First-principles data

ωB97X-D3(BJ) run on gaseous CrCp(CO)(NO)⁺, doublet, cation of: carbonyl(cyclopentadienyl)(nitrosyl)chromium (remark: a ground state's spin is unsure) finished: Hirshfeld fragment spin population ρ_spin of the carbonyl ligand = 0.04, Hirshfeld-partitioned spin population on the NO group = -1.04